Calculated properties

Formula, Space group, System, Functional, Result
NbCo, Pnma, -, DFT (PBEsol), average volume per atom 13.6 Å³/atom
GaSb3S3Te3, Pm, -1.5% uniaxial strain along [010], r2SCAN+rVV10, optical reflectance for 589 nm light 53.86 %; refractive index at 589 nm 4.618; refractive index at 193 nm 1.211; extinction coefficient κ (λ = 193 nm) 1.715
WRhNi2, "I4/mmm, No. 139", "biaxially strained by -1.5% in the (100) plane, cell otherwise fixed", WC, density of states within about 0.2 eV of the Fermi energy 0.693 states/eV per atom; mean Fermi speed 3.333 10⁵ m/s
Sc4CuO7, C2/m, -, DFT (PBEsol), lowest q = 0 optical phonon frequency ν_opt (minus sign if imaginary) -33.54 cm-1